cleavage of the Mo–O bond by HF in water for the MoO₂(OH)-OMoO₂OH cluster model of MoO₃, 1 further explicit water, etchant at 1 mol/L, a path on which the metal first binds the new group
functional: ωB97M-V/SMD//B3LYP-D4
remark: this method missed its lab check; includes the metal's uptake of water; the metal may hold too few waters; forms with a further bridge, which can be much lower, were left out
Gibbs energy of the reactant complex relative to the separated reactants (25 °C): 20.5 kJ/mol
Gibbs energy of the first transition state relative to the separated reactants (Mo-F forms and H transfer, 25 °C): 28.2 kJ/mol
Gibbs energy of the intermediate relative to the separated reactants (with the bond whole and a new group other than water on the metal, 25 °C): -20.8 kJ/mol
Gibbs energy of the product complex relative to the separated reactants (25 °C): 25.1 kJ/mol

bulk GaSb (F-43m) in which Ge substitutes for 6.25% of the Sb (N_Ge = 1.1×10²¹ cm⁻³), periodic array of neutral dopants, at the undoped r2SCAN+rVV10 lattice, no spin-orbit coupling
functional: r2SCAN
remark: not checked against measurements
Fermi level below the valence band edge: 0.381 eV
Fermi level below the conduction band edge: 0.824 eV

hexagonal lanthanum sesquioxide, substitutional Y impurity at the La site paired with a substitutional Al impurity at the La site (Y_{La}–Al_{La}), charge -1, spin 1/2, about Cs symmetry, nucleus: La with 7 O at 2.36 to 2.72 Å, 6.96 Å from the atom with the most spin
functional: r2SCAN on HSE06 geometries
net spin on the atom (in its Voronoi cell): 0.005 electrons

amorphous oxide of Ga and Zn in the atomic ratio 1:5, Zn atom (bonded to 4 O; 2.45 Å from the defect) at interstitial H (charge -1; as a hydroxyl; nearest metals Zn at 2.3 Å, Zn at 2.3 Å, Zn at 2.4 Å, Zn at 2.4 Å and Zn at 2.5 Å)
functional: LAK on r2SCAN geometries
remark: such values missed their lab check; a learned potential made the glass; it may ionize in a larger cell; metals trap two of the electrons, and in HSE06 such forms are almost never as stable as charge +1; includes a lasting rearrangement of the glass
quadrupole coupling C_Q of ⁶⁷Zn: 11.9 MHz

ZrSiO4 (I41/amd), N on O's site next to Y on Zr's site, in its lowest form at each charge
functional: HSE06
remark: the pair may not be bound; not checked against measurements
transition level above valence band (0/-1): 1.99 eV
pressure coefficient of the transition level's height above the valence band (0/-1): 1 meV/GPa
pressure coefficient of the transition level's depth below the conduction band (0/-1): 26 meV/GPa

the reaction cyclo[CH(O)CHCHCH2CHCH]* → cyclo[CH(O)CHCHCHCHCH]* + H* on Ir(100)
functional: harmonic transition-state theory on rev-vdW-DF2
remark: this method missed its lab check on barriers
log10 of the forward rate constant in s⁻¹ (200 °C): 8.3
log10 of the forward rate constant in s⁻¹ (300 °C): 9.2
log10 of the forward rate constant in s⁻¹ (400 °C): 9.8
log10 of the backward rate constant in s⁻¹ (300 °C, per site at unit coverages): 4.0

Cu(hfac)(cod) adsorbed on Al-terminated θ-CuAl2(001) precovered with 3.8 C2H5 per nm², 1.83 nm² cell, cod: 1,5-cyclooctadiene, hfac: hexafluoroacetylacetonate
functional: rev-vdW-DF2
remark: a rough estimate, and no saddle; the path's top lies elsewhere
energy to press the molecule through the layer, relative to the gas: 0.41 eV

gas-phase ligand-exchange reaction TaCl₅ + GeH₄ → TaHCl₄ + GeH₃Cl
functional: PW6B95-D3(BJ)//ωB97X-D3(BJ)
remark: not checked against measurements
reaction enthalpy at 298 K: 57.1 kJ/mol

the aqueous oxidation of the Si-H bond of Si(SiH3)3-H (a cluster model of silicon) by H2O2, 2 further explicit waters, etchant at 1 mol/L, an alternative to the lowest path found, one-step oxidation
functional: DLPNO-CCSD(T)/CBS//B3LYP-D4 plus ωB97M-V/SMD solvation
remark: this method missed its lab check; a closed shell was kept, though an open one is lower
Gibbs energy barrier at 25 °C (largest rise from the reactants or any minimum reached first): 142.1 kJ/mol

THF⁺/TiCl₄⁻ ion-pair formation from gas-phase TiCl₄(thf) by electron impact, e⁻ + TiCl₄(thf) → TiCl₄⁻ + THF⁺ + e⁻, thf: tetrahydrofuran
functional: PBE0-D3(BJ)//ωB97X-D3(BJ)
remark: not checked against measurements
thermochemical threshold energy at 0 K: 6.78 eV

gaseous Ni(C2H4)(CO)3, name: tricarbonyl(ethylene)nickel
functional: G0W0@ωB97X-D3(BJ)//ωB97X-D3(BJ)
remark: not checked against measurements
binding energy of occupied level 1 (counted from the highest, with levels of like energy grouped): 7.9 eV
binding energy of occupied level 2 (counted from the highest, with levels of like energy grouped): 8.2 eV
binding energy of occupied level 3 (counted from the highest, with levels of like energy grouped): 9.0 eV
binding energy of occupied level 4 (counted from the highest, with levels of like energy grouped): 11.1 eV
binding energy of occupied level 5 (counted from the highest, with levels of like energy grouped): 13.3 eV
binding energy of occupied level 6 (counted from the highest, with levels of like energy grouped): 14.6 eV

4H-carborundum (P6₃mc, hexagonal), substitutional Sc impurity at the Si site paired with a substitutional Mg impurity at the Si site (Sc_{Si}–Mg_{Si}), 4H polytype, charge +1, spin 2, on the hexagonal site of Si and the quasi-cubic site of Si, about Cs symmetry
functional: PBEsol on HSE06 geometries
remark: such values missed their lab check; the ground state is unsure; not a gapped ground state in this method; not corrected for spin contamination; values under 150 MHz may be the supercell's; D's sign means little
zero-field splitting D (spin-spin part only): -248 MHz
size of the zero-field splitting E (spin-spin part only): 78 MHz

zinc monoxide, interstitial Li atom paired with a substitutional Cu impurity at the Zn site (Liᵢ–Cu_{Zn}), charge +1, spin 1/2, about C1 symmetry, nucleus: O with 1 Cu at 1.87 Å and 3 Zn at 1.97 to 2.00 Å, 1.87 Å from the atom with the most spin
functional: r2SCAN on HSE06 geometries
remark: in a test radical the isotropic part was over 25% off the all-electron value
isotropic ¹⁷O hyperfine coupling a: -15.4 MHz
axial ¹⁷O hyperfine coupling b (A∥ = a + 2b): -14.2 MHz

m-hafnium(IV) oxide, substitutional Os impurity at the Hf site (Os_{Hf}), charge +1, spin 3/2, about C1 symmetry, nucleus: O with 3 Hf at 2.06 to 2.13 Å, 2.77 Å from the atom with the most spin
functional: HSE06
net p spin on the atom (in its PAW sphere): 0.024 electrons

(2×1)-reconstructed Si(100) surface with each dimer capped by one NH₂ and one H and all NH₂ on the same side of the row, band of the antisymmetric C-H stretch of CH3 bonded to N (the higher in wavenumber of 2 such; 3 modes per cell) at the reacting site after the step N-H* + Hf(NEtMe)4 → N-Hf(NEtMe)3* + HNEtMe, 1.2 nm² cell
functional: PBEsol
remark: the product may have lower forms
mean length of the stretching bonds: 1.105 Å

a-Si₃N₄ surface at coverages of 4.3 nm⁻² for NH₂ and 4.3 nm⁻² for NH, etch step (*N)3Si(OH) + H2O(g) + H2O(g) → (*N)2Si(OH)2 + *NH + H2O(g) (H2O breaking the Si-N back bond, with a second H2O as the proton's relay), at the Si that starts bonded to O at 1.65, N at 1.74, N at 1.75 and N at 1.77 Å, whose 1.75 Å bond breaks, 1.16 nm² cell
functional: HSE06-D3(BJ)//r2SCAN+rVV10
remark: not checked against measurements; one patch of a glass that a learned potential made; one site of one small amorphous model; the surface is metastable, as it has a lower form
co-adsorption energy of both molecules before reaction (negative if bound): -1.21 eV
reaction energy (from the separated reactants to the separated products, at the best site found): -0.68 eV

aluminium nitride, vacancy on the Al sublattice paired with a substitutional Hf impurity at the Al site (V_{Al}–Hf_{Al}), charge -1, spin 1/2, about C1 symmetry, nucleus: Al with 4 N at 1.88 to 1.90 Å, 4.6 Å from the atom with the most spin
functional: DD-PBE0 on HSE06 geometries
quadrupole coupling eQVzz/h of ²⁷Al: 1.87 MHz
net spin on the atom (in its Voronoi cell): 0.004 electrons

adsorbate-free Ge(100) with buckled Ge-Ge dimers in a p(2×2) arrangement, C atom (in C2H5; bonded to 2 H and C, and to Ge of the surface) of reacted AlEt3 (split into C4H10Al (on Ge) and C2H5 (on Ge)), coverage 0.78 per nm²
functional: r2SCAN ΔSCF on r2SCAN+rVV10 geometries
remark: its lab check passed, but had no case like this; other products may be lower
core-level C 1s binding energy (from the vacuum level of the adsorbate-free surface, calibrated to one measured line): 288.64 eV

monoclinic ZrO2 (P21/c), Sc on Zr's site next to interstitial H, in its lowest form at each charge
functional: DD-r2SCAN
remark: the pair may not be bound; not checked against measurements
relaxation volume (charge -2, Fermi level at the valence band top): 6.0 Å³
relaxation volume (charge -2, Fermi level at the conduction band bottom): 5.4 Å³
slope of the formation energy with tensile biaxial strain in the (001) plane (charge -2, Fermi level at the valence band top): -119 meV/%
slope of the formation energy with tensile strain under uniaxial stress along [100] (charge -2, Fermi level at the valence band top): -138 meV/%

ordered Hf₀.₅Zr₀.₅O₂ (Pc, monoclinic), substitutional Sc impurity at the Hf site paired with a substitutional Ga impurity at the Hf site (Sc_{Hf}–Ga_{Hf}), polar orthorhombic phase, Hf and Zr in alternate (001) planes, charge -1, spin 1/2, about C1 symmetry, nucleus: Sc with 7 O at 2.05 to 2.41 Å, part of the defect, 2.41 Å from the atom with the most spin
functional: PBEsol on HSE06 geometries
remark: not checked against measurements; this charge is never the stable one; the sign means little, as η is near 1
quadrupole coupling eQVzz/h of ⁴⁵Sc: 14.4 MHz

gallium dangling bond bonded to three N with Si substituted for the gallium atom, near the interface of Si₃N₄ on the polar faces of GaN, 0.6 Å into the GaN from interface 1, the Ga face, (0001), of GaN against Si3N4
functional: TASK
remark: one site in one model; the same calculation in HSE06 missed its lab check
transition level above valence band of GaN (+2/+1): 1.27 eV
transition level above valence band of GaN (+1/0): 2.06 eV

hydroxylated bixbyite Y₂O₃(111) with a bridging OH coverage of 3.1 per nm², in which 2.1 OH per nm² have been replaced by Br, removal of one surface atom as YBr3(g), 1.94 nm² cell
functional: r2SCAN+rVV10
remark: not checked against measurements; an upper bound
removal energy (at the easiest site found, with any ligands taken from the surface): 12.19 eV

reaction Co(tmeda)Cl2* → Co(CH3N(CH3)CH2CHN(CH3)CH3)Cl2* + H* on Si-terminated CoSi2(111) precovered with 8.1 Cl per nm², 1.49 nm² cell, tmeda: tetramethylethylenediamine
functional: RPBE//rev-vdW-DF2
remark: the barrier may be far too high, as the path may not begin at the reactant's lowest pose; the surface itself rearranges
energy of the transition state relative to the gas-phase reactant: 3.20 eV

inward diffusion of O at the Al-terminated Al3Ta(110) surface, the most weakly bound atom of an adsorbed layer of 4.3 O atoms/nm² (3 per cell), with the others left on the surface, from its most stable site up to 2.15 Å deep to that 2.15 to 5 Å deep
functional: RPBE on rescaled rev-vdW-DF2 geometries
remark: not checked against measurements; not the effective barrier, as the route passes a lower minimum that would trap the atom
energy of the saddle point relative to the starting site (without zero-point energy): 1.07 eV

SiCl4 adsorbed on Si-terminated tetragonal WSi2(112) precovered with 9.6 CO per nm², 1.24 nm² cell
functional: r2SCAN+rVV10//rev-vdW-DF2
remark: the same calculation in rev-vdW-DF2 missed its lab check on clean surfaces; the surface itself rearranges; the layer rearranges into a lower form than its reference; the layer has a lower arrangement that the search missed; the search may have missed a lower arrangement of the layer; may include a further rebuilding of the surface; the layer is metastable
adsorption energy (negative if bound): -0.48 eV
change in adsorption energy from the clean surface (positive if weaker): -0.05 eV

a shorted capacitor of wurtzite Al0.67Sc0.33N (0001) between Pt(111) electrodes, 8 cation planes thick, ordered alloy with zigzag chains of the rarer cation, fcc Pt strained to fit the film, abrupt single-domain model, with 1 N removed and 1 O added for each outermost cation at its top interface, polarized toward the top interface
functional: RPBE on r2SCAN+rVV10 geometries
remark: the same calculation in HSE06 missed its lab check; a band edge is near the Fermi level in r2SCAN+rVV10, so carriers may spill into the film
electron barrier (interface that the polarization points away from): 1.37 eV
electron barrier (interface that the polarization points toward): -0.14 eV
hole barrier (interface that the polarization points away from): 1.12 eV
hole barrier (interface that the polarization points toward): 2.62 eV

Pb2ZrTiO6 (R3m), Be on Ti's site
functional: HSE06
distance from the Be atom to its nearest neighbour, O (charge 0): 1.57 Å
displacement of the Be atom from the lattice site (charge 0): 0.89 Å
distance from the Be atom to its nearest neighbour, O (charge -2): 1.57 Å
displacement of the Be atom from the lattice site (charge -2): 0.85 Å

gas-phase ligand-exchange reaction AlF₃ + SiCl(CH₃)₃ → AlClF₂ + SiF(CH₃)₃
functional: ωB97X-D3(BJ)
reaction entropy at 298 K and 1 bar: 11.4 J/(mol K)
zero-point contribution to the reaction enthalpy: -0.3 kJ/mol

Si₀.₅Ge₀.₅(100)-(2×1) with one H per dimer atom and 3.3 Cl per nm² substituted for H, recoil ejection of SiCl from the surface, kick along the outward normal to the group SiCl as a whole, which has 2 Si-Si and 1 Si-Ge bonds to the surface and whose Si lies 2.00 Å below the highest atom, 1.22 nm² cell at 0 K
functional: HSE06 on r2SCAN geometries
remark: not checked against measurements
frozen-atom removal energy (to take neutral SiCl far away with every atom frozen): 6.32 eV

polar orthorhombic (Pca21) ZrO2 with Pr on 12.5% of the cation sites and compensating vacancies on 3.12% of the O sites, stress-free, one quasi-random Zr28Pr4O62 cell, single domain, axis 1 the long one and 3 along the polarization as counted from fluorite
functional: PBEsol
remark: not checked against measurements; the polar phase is strongly distorted
piezoelectric constant e33: -0.01 C/m²
piezoelectric constant e31: 0.19 C/m²
piezoelectric constant e32: -0.51 C/m²
piezoelectric constant e15: 0.23 C/m²
piezoelectric constant e24: 0.91 C/m²

V2N (P-31m), Ta migration by the vacancy mechanism, on V's site, paired with a vacancy of V
functional: optB86b-vdW on r2SCAN geometries
remark: not checked against measurements
solute-vacancy binding energy (positive if they attract): 0.21 eV

O interstitial near the amorphous Al₂O₃/bixbyite In₂O₃(001) interface, 7.5 Å into the bixbyite In2O3 from interface 1, bonded to 1 In + 2 O at charge +2, bonded to 4 In at charge -2
functional: HSE06
remark: one site in one model; not converged with the cell's size; this method missed its lab check
transition level above valence band of bixbyite In2O3 (+2/+1): 0.97 eV
transition level below conduction band of bixbyite In2O3 (+2/+1): 1.63 eV
transition level above valence band of amorphous Al2O3 (+2/+1): 1.06 eV
transition level below conduction band of amorphous Al2O3 (+2/+1): 4.38 eV